DFT results

Crystal & Symmetry & Method & Theoretical monolayer band gap [eV] \\
\hline
sodium silver ruthenium bromide (NaAg$_{2}$RuBr$_{8}$) & P2/m & HSE06 hybrid DFT & 0.35 \\
CuC$_{4}$N$_{2}$H$_{4}$Cl$_{2}$ & C2/m & HSE06 hybrid DFT & 3.03 \\
CH3N5OZn & Pbcm & HSE06 hybrid DFT & 4.57 \\
Pt$_{2}$SeS$_{3}$ & C2/m & HSE06 hybrid DFT & 2.30 \\
lead mercury bromide (PbHgBr$_{4}$) & C2/m & HSE06 hybrid DFT & 2.90 \\